DFT results

Calculations on Ru_Hf in baddeleyite-type hafnium oxide (total magnetic moment 0 μB for q = -2 and 1 μB for q = -3) with DD-r2SCAN (remark: a lower electronic state was found; one charge is never the lowest (negative U); such values missed their lab check) yield an energy released on relaxing charge state -2 from the equilibrium geometry of charge state -3 to its own of 2.80 eV.
With HISS, we obtain for the B_Si-H_i complex in β-silicon nitride (total magnetic moment 0 μB for q = 0 and 1 μB for q = -1, metastable configuration at q = 0) (remark: a lower electronic state was found; one charge is never the lowest (negative U); from an extrapolated curve; such values missed their lab check) an energy released on relaxing charge state -1 from the equilibrium geometry of charge state 0 to its own of 2.57 eV.
Calculations on Re_Si in low quartz (silica) (total magnetic moment 4 μB for q = -1 and 3 μB for q = -2, metastable configuration at q = -2) with DD-r2SCAN (remark: the spin is unsure; such values missed their lab check) yield an energy released on relaxing charge state -1 from the equilibrium geometry of charge state -2 to its own of 2.63 eV and an energy released on relaxing charge state -2 from the equilibrium geometry of charge state -1 to its own of 0.95 eV.
Calculations on the Ge_Si-V_Si complex in silicon (Si) (total magnetic moment 1 μB for q = +1 and 0 μB for q = 0) with DD-r2SCAN (remark: the spin is unsure; a lower electronic state was found; from an extrapolated curve; such values missed their lab check) yield an energy released on relaxing charge state +1 from the equilibrium geometry of charge state 0 to its own of 0.32 eV and a Huang–Rhys factor for lattice relaxation after the charge-state change 0 → +1, evaluated in charge state +1 of 22.
Calculations on the Sn_In-V_O complex in IGZO (InGaZnO4) (P2/m) (ordered cation sublattice, In site [6 O, avg. 2.19 Å] and O site [1 Ga + 3 In, avg. 2.15 Å], net moment 0 μB (charge +3) and 1 μB (charge +2), charge +2 in a metastable configuration) with DFT-HSE06 (remark: one charge is never the lowest (negative U); the pair isn't bound at some charges; from an extrapolated curve; such values missed their lab check) yield an energy released on relaxing charge state +2 from the equilibrium geometry of charge state +3 to its own of 0.94 eV.
Calculations on the O_C-V_Si complex in 4H-silicon carbide (hk pair with h on the C sublattice and k on the Si sublattice, net magnetic moment 1 μB when the charge is -1 and 0 μB when it is -2) with DFT-HSE06 (remark: such values missed their lab check) yield an energy released on relaxing charge state -1 from the equilibrium geometry of charge state -2 to its own of 0.35 eV, a Huang–Rhys factor for lattice relaxation after the charge-state change -2 → -1, evaluated in charge state -1 of 4.9, an effective harmonic phonon energy of the q = -1 potential energy curve in the -1/-2 configuration coordinate diagram of 64 meV, an energy released on relaxing charge state -2 from the equilibrium geometry of charge state -1 to its own of 0.40 eV, a Huang–Rhys factor for lattice relaxation after the charge-state change -1 → -2, evaluated in charge state -2 of 5.2 and an effective harmonic phonon energy of the q = -2 potential energy curve in the -1/-2 configuration coordinate diagram of 69 meV.